Formula, Symmetry, System, Theory, Remark, On-site force constant of P (softest direction) [eV/Å²], On-site force constant of P (intermediate direction) [eV/Å²], On-site force constant of P (stiffest direction) [eV/Å²]
zinc-blende AlAs, "F4̄3m, cubic", "P interstitial defect (Pᵢ), charge -1", HSE06, "from a small supercell, whose images affect the defect strongly", 7.1, 7.4, 18.8